FeTi$_{2}$Sb$_{3}$ (P6$_{3}$/mmc, #194) | DFT (r2SCAN) | volume: 21 Å³ per atom
LaFeN2 (I-42d) | DFT (r2SCAN) | formation energy: -0.8 eV per atom
MoGaO$_{2}$ (P2$_{1}$/m, #11) | DFT (r2SCAN) | largest atomic moment: 0.44 μB | magnetisation: 0.00 T | size of the spin polarisation at Fermi level: 0.00 % | lead of parallel spins over the best other order: -38 meV per magnetic atom
SrO$_{2}$ (I4/m, #87) | DFT (r2SCAN) | density: 3.47 g/cm³ | energy above competing phases: 82 meV/atom | cohesive energy: 4.51 eV/atom [expt.: SrO2 (tetragonal, I4/mmm): density 4.71 g/cm³ (X-ray density)]
rubidium lithium scandium sulfide Rb2LiSc3S6 (No. 160) | r²SCAN+rVV10 | net magnetic moment: 0.0 μB per atom
BeLi$_{2}$F$_{4}$ (Pnma, #62) | hybrid DFT (HSE06) | calculated band gap: 11.1 eV
pyrophanite (MnTiO3) (R-3) | r²SCAN+U | largest atomic moment: 4.16 μB | magnetisation: 0.00 T | lead of parallel spins over the best other order: -29 meV per magnetic atom [expt.: ordered moment 4.55 μB (trigonal, for Mn, 4.2 K)]
WYBa$_{3}$As$_{5}$ (P$\bar{1}$, #2) | DFT (r2SCAN) | formation energy: -1.1 eV per atom
Ta$_{6}$Zr$_{2}$O$_{19}$ (P6$_{3}$/mcm, #193) | r²SCAN+rVV10 | formation energy: -3.2 eV per atom
FeSi$_{3}$ (C2/c, #15) | DFT (r2SCAN) | volume: 14 Å³ per atom
AgAcS$_{2}$ (R$\bar{3}$m, #166) | r²SCAN+rVV10 | density: 4.93 g/cm³ | energy above competing phases: 201 meV/atom | cohesive energy: 4.78 eV/atom
Mg$_{2}$BO$_{4}$H (P2$_{1}$, #4) | DFT (r2SCAN) | electronic permittivity: 2.27
Ga$_{2}$TaTiHf$_{2}$ (P$\bar{4}$m2, #115) | DFT (r2SCAN) | shear modulus: 58 GPa | Young's modulus: 153 GPa
GaMnMg$_{2}$LaP$_{4}$ (P2$_{1}$/c, #14) | r²SCAN+rVV10 | density: 3.56 g/cm³ | energy above competing phases: 119 meV/atom | cohesive energy: 3.98 eV/atom
ZnHgO$_{2}$ (R$\bar{3}$m, #166) | AFQMC on cohesion (with the RPA's size correction) | cohesive energy by AFQMC: 2.83 eV per atom | share of the cohesive energy that comes from correlation: 62 %
CaMg9V5O15 (Cm) | r²SCAN+U | gain of a spin spiral over the lowest collinear order: 7.1 meV per magnetic atom | angle from collinear of the spiral's nearest spins that turn: 48 °
Cu$_{3}$GdO$_{3}$ (Pccn, #56) | DFT (r2SCAN) | density: 6.76 g/cm³ | energy above competing phases: 35 meV/atom | cohesive energy: 5.09 eV/atom
SnLu$_{2}$O$_{4}$ (Immm, #71) | r²SCAN+rVV10 | net magnetic moment: 0.0 μB per atom
ScMnCdHoO$_{6}$ (R3, #146) | r²SCAN+U | formation energy: -2.8 eV per atom
ZnAg$_{2}$Tc (Fm$\bar{3}$m, #225) | DFT (r2SCAN) | largest atomic moment: 2.46 μB | magnetisation: 0.48 T | size of the spin polarisation at Fermi level: 1 % | lead of parallel spins over the best other order: 126 meV per magnetic atom
W$_{6}$MnCo$_{5}$Li$_{2}$Na$_{6}$O$_{28}$ (Cm, #8) | r²SCAN+U | shear modulus: 21 GPa | Young's modulus: 57 GPa
CaC2-type BaC$_{2}$ | diffusion Monte Carlo on cohesion (with LDA's fixed nodes, against r²SCAN) | correction by diffusion Monte Carlo to the cohesive energy: -0.01 eV per atom
C (Fd$\bar{3}$m, #227) | r²SCAN+rVV10 | formation energy: 0.1 eV per atom [expt.: formation enthalpy 1.9 kJ/mol (diamond)]
Ce$_{2}$CsCl$_{6}$ (C2, #5) | r²SCAN+U (remark: the magnetic order is undecided) | net magnetic moment: 0.3 μB per atom